DFT results

crystal; symmetry; functional; remark; heat of formation [eV atom⁻¹]
ReFeRhGe; F-43m; r2SCAN meta-GGA; doubtful; 0.24
PbMgSnS3; P3m1; r2SCAN meta-GGA; -; -0.87